First-principles data

Compound  Space group  System  Functional  Remark  Electron effective mass m* [m0]  observed
GeSe  -  free-standing 2D crystal, +6% equibiaxial in-plane strain  DFT (PBEsol)  -  0.34  -
Pb2ZrTiO6  P4mm  -2% biaxial strain in the (100) plane  DFT (PBEsol)  doubtful  0.45  -
trigonal Cs3Sb2Cl9  P321, no. 150  (11-20) biaxial strain, ε = -2.25%  BLYP  doubtful: the result may have an error that comes from the set-up or the analysis  0.92  -
BaPbTi2O6  Pmm2, no. 25  (100) biaxial strain, ε = -1.5%  r2SCAN meta-GGA  doubtful: it relaxed to a cell whose proportions differ from the given one's by over 8%  0.74  -
Ruddlesden-Popper Sr2SnO4  I4/mmm, no. 139  (001) biaxial strain, ε = +2%  DFT (PBEsol)  -  0.35  -
LiNbO3  Pna21  +1.2% biaxial strain in the (001) plane  DFT (PBEsol)  -  0.76  -
cristobalite-type BPO4  I-4, no. 82  +0.5% axial strain in the [100] direction  r2SCAN+D4  -  0.56  -
CdZn5S3Se3  Cm  -1.5% biaxial strain in the (001) plane, other dimensions held  DFT (PBEsol)  -  0.13  -
K2SbNbO6  Pmm2  -1% biaxial strain in the (100) plane  DFT (PBEsol)  -  0.25  -
CsLuCl4  R-3m, no. 166  -  DFT (PBEsol)  doubtful  1.55  -
GaCl2  Pnna, no. 52  +3% equibiaxial strain in (001), other strain components zero  DFT (PBEsol)  -  1.37  -
CaAl2ZrO6  P4/mmm, no. 123  -  DFT (PBE)  -  0.62  -
Cd6HgTe7  R3m, no. 160  -  DFT (PBE)  doubtful: the gap is so narrow that the bands may be inverted  0.03  -
tetragonal PbTiO3  P4mm, no. 99  +1.5% axial strain in the [001] direction  DFT (PBE)  doubtful: it relaxed to a cell whose proportions differ from the given one's by over 8%  0.98  -
orthorhombic tridymite (SiO2)  C2221, no. 20  uniaxial [010] strain of +3%, laterally clamped  DFT (PBEsol)  -  0.56  SiO2 (amorphous): electron mass 0.5 m_e (film, tunnelling effective mass, thermally grown thin oxide, Fowler-Nordheim tunnelling)
GaB4N3As2  Cm, no. 8  -  r2SCAN+D3(BJ)  -  0.53  -